Calculated properties

compound; method; ideal work of separation [J m-2]; shortest distance across the interface [Å]; interfacial dipole energy [eV]
F-43m InAs(110) with a Fm-3m BaF2(110) overlayer, fit 3; r2SCAN+rVV10; 0.325; 2.16; -2.08